Calculated properties

Y4Bi3 [I-43d, #220], neutral Y_i center, calculated in a cell of 28 atoms / DFT (PBEsol) / electronic DOS in a window of about ±0.4 eV centered on the Fermi energy: 0.892 states/eV per atom
Pd6Au2Ag [C2/m], neutral Au vacancy, 36-atom cell / optB88-vdW / electronic DOS in a window of about ±0.4 eV centered on the Fermi energy: 1.278 states/eV per atom
Ta3MoAs4P4 [Cm, #8], W_Ta center (next to 5 As, 3 P and 3 Ta), substitution level 1/9 / v2-sregTM / electronic DOS in a window of about ±0.4 eV centered on the Fermi energy: 0.354 states/eV per atom
β-Nb2C [P-31m], W substituting for Nb, 1 in 18 / r2SCAN meta-GGA / electronic DOS in a window of about ±0.4 eV centered on the Fermi energy: 0.403 states/eV per atom